Simulation summary

Crystal; Symmetry; Method; Result
HfSn2O6; Pmma; r2SCAN meta-GGA; "density 7.71 g/cm^3; energy relative to competing phases 16 meV/atom; cohesive energy of the solid 5.82 eV per atom"
KYPt4; R-3m; DFT (PBEsol); "density 13.35 g/cm^3; energy relative to competing phases 38 meV/atom; density of states at the Fermi energy 0.66 per eV per atom"
tetragonal Sr3GeO5; P4/ncc; r2SCAN+rVV10; "density 5.09 g/cm^3; energy relative to competing phases 5 meV/atom; cohesive energy of the solid 5.54 eV per atom"
In3Al3SiS8; C2; r2SCAN+rVV10; "density 3.29 g/cm^3; energy relative to competing phases 48 meV/atom; cohesive energy of the solid 4.15 eV per atom"
tetragonal Fe2Co; I4/mmm; r2SCAN meta-GGA; "density 8.22 g/cm^3; energy relative to competing phases -1 meV/atom; cohesive energy of the solid 4.84 eV per atom; density of states at the Fermi energy 0.30 per eV per atom"
tetragonal BaRe2C2; I4/mmm; r2SCAN meta-GGA; "density 9.91 g/cm^3; cohesive energy of the solid 6.23 eV per atom; density of states at the Fermi energy 0.817 per eV per atom"
trigonal CsPa3O2N4; P-3m1; r2SCAN+rVV10; "density 9.47 g/cm^3; cohesive energy of the solid 6.98 eV per atom"
orthorhombic Sc2HfGe3; Cmcm; r2SCAN meta-GGA; "density 7.20 g/cm^3; energy relative to competing phases 0 meV/atom; cohesive energy of the solid 5.17 eV per atom; density of states at the Fermi energy 0.34 per eV per atom"